First-principles data

crystal  space group  case  functional  remark  result
Hf2CN  P2/m  -  r2SCAN meta-GGA  -  near-Fermi-level density of states (DOS, window half-width ≈ 0.4 eV) 0.212 states/eV per atom; ΔE vs. Pm order -5.799 meV per atom
Hf3Ni2Si3  Cmcm  +1.2% biaxial strain in the (100) plane  DFT (PBEsol)  -  near-Fermi-level density of states (DOS, window half-width ≈ 0.4 eV) 0.491 states/eV per atom; total energy per atom referenced to zero strain 3.844 meV per atom; average in-plane stress (σ_xx + σ_yy)/2 (tensile > 0) 3.521 GPa
Sc2Ta2Al3GaSi4  C2  -1% biaxial strain in the (001) plane  r2SCAN meta-GGA  -  near-Fermi-level density of states (DOS, window half-width ≈ 0.4 eV) 0.588 states/eV per atom
RuCuAl2  Cmmm  -1.5% biaxial strain in (100), no Poisson relaxation  optB88-vdW  -  near-Fermi-level density of states (DOS, window half-width ≈ 0.4 eV) 0.293 states/eV per atom
VMo3C2  Pc  +2% biaxial strain in the (001) plane  DFT (PBEsol)  -  near-Fermi-level density of states (DOS, window half-width ≈ 0.4 eV) 0.593 states/eV per atom; total energy per atom referenced to zero strain 14.69 meV per atom; average in-plane stress (σ_xx + σ_yy)/2 (tensile > 0) 9.912 GPa
filled skutterudite LaFe4P12  -  (001) in-plane biaxial strain of +0.75%  DFT-LDA  doubtful  near-Fermi-level density of states (DOS, window half-width ≈ 0.4 eV) 0.286 states/eV per atom
GeBiGa3Te7  P3m1  (0001) in-plane biaxial strain of -0.75%  rVV10  doubtful: the average over energy may be far from the value at the Fermi level itself, and can even change the other way  near-Fermi-level density of states (DOS, window half-width ≈ 0.4 eV) 0.449 states/eV per atom
TaMo5N6  C2/m  -  DFT (PBEsol)  -  near-Fermi-level density of states (DOS, window half-width ≈ 0.4 eV) 0.431 states/eV per atom
Co3NiSi8  R-3m  +2% biaxial strain in the (0001) plane  DFT (PBE)  -  near-Fermi-level density of states (DOS, window half-width ≈ 0.4 eV) 0.299 states/eV per atom; total energy per atom referenced to zero strain 9.926 meV per atom; average in-plane stress (σ_xx + σ_yy)/2 (tensile > 0) 6.338 GPa
Ti2GeSi3  C222  +3.6% shear strain between [010] and [001]  r2SCAN meta-GGA  -  near-Fermi-level density of states (DOS, window half-width ≈ 0.4 eV) 0.340 states/eV per atom; total energy per atom referenced to zero strain 4.964 meV per atom; shearing stress 3.010 GPa
TaSi2C3  P3m1  +1% biaxial strain in the (11-20) plane  DFT (PBE)  -  near-Fermi-level density of states (DOS, window half-width ≈ 0.4 eV) 0.291 states/eV per atom; total energy per atom referenced to zero strain 3.332 meV per atom; average in-plane stress (σ_xx + σ_yy)/2 (tensile > 0) 4.524 GPa
ZrVSe4  Pc  (001) in-plane biaxial strain of -3.6%  RPBE  -  near-Fermi-level density of states (DOS, window half-width ≈ 0.4 eV) 0.341 states/eV per atom; spin polarization ratio near the Fermi energy 66.04 %; maximum site-projected spin moment 1.288 μ_B
WVO4  Pmma  no spin  DFT (PBE)  -  near-Fermi-level density of states (DOS, window half-width ≈ 0.4 eV) 0.593 states/eV per atom
ScNi6C2Te2  Pm  (100) in-plane biaxial strain of +2.4%  DFT (PBEsol)  -  near-Fermi-level density of states (DOS, window half-width ≈ 0.4 eV) 0.571 states/eV per atom; total energy per atom referenced to zero strain 6.042 meV per atom; average in-plane stress (σ_xx + σ_yy)/2 (tensile > 0) 2.708 GPa
Ba2Fe4S3Se3  Amm2  +3% shear deformation between [010] and [001]  optB88-vdW  doubtful  near-Fermi-level density of states (DOS, window half-width ≈ 0.4 eV) 0.662 states/eV per atom
Cd3MgCo2O6  P31m  -  r2SCAN meta-GGA  not the ground state  near-Fermi-level density of states (DOS, window half-width ≈ 0.4 eV) 0.351 states/eV per atom; spin polarization ratio near the Fermi energy -95.89 %; maximum site-projected spin moment 2.427 μ_B